SrAu2ZnSn [I-4m2] by SG4 (remark: doubtful: it includes the strain energy of another functional's geometry) → ΔH$_{f}$ -0.50 eV per atom
ordered AlAs$_{0.6}$Sb$_{0.4}$ [Cm, No. 8], Te substitutional on Sb (site 1 of 2), 1 out of 6 by r²SCAN → lattice parameter a 13.73 Å, lattice constant b 4.166 Å, unit-cell edge length c 10.18 Å, average distance from the dopant site to its 4 nearest neighbors 2.727 Å, relative change in mean atomic volume -0.275 %
V2Ni8AlGa [P-1] by GGA-PBEsol (remark: doubtful: it relaxed to a cell whose proportions differ from the given one's by over 8%) → mean density of states in a window of roughly ±0.4 eV centred on E$_{F}$ 0.851 states/eV per atom, Voigt–Reuss–Hill shear modulus 83.39 GPa, Hill-averaged Young's modulus 221.3 GPa, largest normal-mode wavenumber at the simulation cell's Brillouin-zone center 397.1 cm⁻¹, energy of mixing ΔE$_{mix}$ (reference states: VNi$_{4}$Al and VNi$_{4}$Ga, both in space group C2/m) -2.617 meV/atom, VRH Poisson's ratio 0.327
(010)-oriented ordered Ga$_{0.4}$Al$_{0.6}$As$_{0.2}$Sb$_{0.8}$ surface [Cm, No. 8], 6.4 Å slab by HSE06 → surface energy per unit area 0.63 J/m^2